First-principles data

crystal; symmetry; system; theory; remark; result
Zn2SeS; P3m1; neutral V_{S} (site 2 of 2), calculated in a cell of 32 atoms; r2SCAN; -; "calculated largest eigenvalue gap in the neighborhood of the Fermi level 1.966 eV; calculated energy separation between the highest filled and lowest empty states 1.966 eV"
Zr4CAs4(100) surface; I4/mmm; 7.0 Å thick film; PET-OMAD-S (machine-learned potential); -; specific surface energy 0.79 J m⁻²
In4P2AsSb; Pm; -; revTPSS; -; E_form -0.09 eV/atom
Ge4Si; C2/m; -; PBEsol; -; average volume per atom 22.3 Å^3/atom
aluminum tantalate(100) surface; C2/m; 17.4 Å thick film; LDA; doubtful: it includes the strain energy of another functional's geometry; specific surface energy 1.75 J m⁻²
InGa2Al3Sb6(10-10) surface; P31m; 6.7 Å thick film; PBE; -; electron affinity χ 4.47 eV
TaMoGeSi3; P4mm; -; LDA; -; density of electronic states g(E) within roughly 0.4 eV on either side of the Fermi level 0.252 states/eV per atom
Au2CdHfSn2; R3m; -; PET-OMAD-S (machine-learned potential); -; lowest Γ-point phonon frequency excluding acoustic modes (imaginary reported as negative) 37.35 1/cm
MgCd2ZnTe4; Amm2; Bi_{Te} (next to 2 Cd, 1 Mg and 1 Zn), on 1 of 16 sublattice sites; r²SCAN+D3(BJ); doubtful: the moment doesn't fit the electron count, so bands are partly filled on this k-mesh; "net μ_spin per cell 0.752 Bohr magnetons; maximum site-projected spin moment 0.135 Bohr magnetons"
AgCd; -; slab cut parallel to the (11-20) plane, thickness ≈ 8 Å, Au substituted for the outermost Ag; PBE; -; density of electronic states g(E) within roughly 0.2 eV on either side of the Fermi level 0.392 states/eV per atom
Al2PAs; Pmn21; neutral V_{Al} (next to 3 As and 1 P), calculated in a cell of 32 atoms; PBEsol; doubtful: the moment doesn't fit the electron count, so bands are partly filled on this k-mesh; "net μ_spin per cell 1.667 Bohr magnetons; maximum site-projected spin moment 0.154 Bohr magnetons"
HfTa3C4; Pm-3m; B_{C} (next to 2 Hf and 4 Ta), on 1 of 16 sublattice sites; r²SCAN+D3(BJ)-ATM; doubtful; density of electronic states g(E) within roughly 0.4 eV on either side of the Fermi level 0.287 states/eV per atom
GaAl2As3(100) surface; Imm2; 6.1 Å thick film; HSE06@PBE; -; VBM depth below vacuum 5.66 eV
Sn5Ge3; P-43m; -; r2SCAN; -; density of electronic states g(E) within roughly 0.4 eV on either side of the Fermi level 0.068 states/eV per atom
Ga6Al2In4As3Sb9; Cm; -; r2SCAN; -; E_form -0.28 eV/atom
MoNi; -; slab cut parallel to the (101) plane, thickness ≈ 11 Å, indexed as {111} in the underlying cubic cell, Ag substituted for the outermost Ni; PBEsol; -; work function 5.18 eV